Simulation summary

Crystal; Case; Functional; Remark; Result
adsorbate-free buckled-dimer Si(100)-p(2×2) surface; one impact of a neutral 35 eV Ar atom, incident along the surface normal, impact point 0.1 Å from the centre of the widest gap among the topmost atoms, path 2.00 Å from Si at 1.4 Å below the top and 0.10 Å from Si at 2.7 Å below the top, substrate at 0 K, depths relative to the highest host atom, positive downward; r²SCAN molecular dynamics; one trajectory, not a mean; "ΔPE at 1 fs -0.02 eV; ΔPE at 6 fs 0.05 eV; ΔPE at 11 fs 0.38 eV; ΔPE at 16.1 fs 1.56 eV; ΔPE at 21.3 fs 5.09 eV; ΔPE at 26.9 fs 11.95 eV"
uncovered W(110) substrate; one impact of a neutral 50 eV Ar atom, incidence angle 75° from the surface normal, impact parameters 1.83 and 1.43 Å to two top-layer W atoms, slab at 0 K, depth measured from the topmost host atom, positive inward; r²SCAN molecular dynamics; one trajectory, not a mean; "ΔPE at 153.4 fs 0.44 eV; ΔPE at 199.2 fs 0.30 eV"
bare Ge(100), with buckled dimers (p(2×2)); one impact of a neutral 15 eV Ar atom, incident along the normal, aimed at a point 0.1 Å from the middle of the widest gap between the top atoms, on a line that passes 1.88 Å from Ge 1.6 Å below the top and 0.26 Å from Ge 3.0 Å below the top, slab at 0 K, depths below the host's highest atom, negative above it; r²SCAN molecular dynamics; one trajectory, not a mean; "ΔPE at 49.8 fs 10.81 eV; ΔPE at 67.3 fs 7.01 eV; ΔPE at 106.3 fs 6.28 eV; ΔPE at 124.3 fs 7.26 eV; ΔPE at 142.3 fs 8.40 eV; ΔPE at 178.3 fs 9.83 eV"
Si0.5Ge0.5(100)-(2×1), with one Cl on each dimer atom; recoil ejection of GeCl from the surface, kick 50° from the outward normal at a random open azimuth to the group GeCl as a whole, which has 2 Ge-Ge and 1 Ge-Si bonds to the surface and whose Ge lies 2.05 Å below the highest atom, 1.22 nm² cell at 0 K, one trajectory after a recoil of 8.153 eV; r²SCAN molecular dynamics; -; "ΔPE at 216.6 fs 5.00 eV; ΔPE at 254.24 fs 5.18 eV; ΔPE at 293.99 fs 5.27 eV; ΔPE at 345.49 fs 5.48 eV; ΔPE at 405.11 fs 5.37 eV"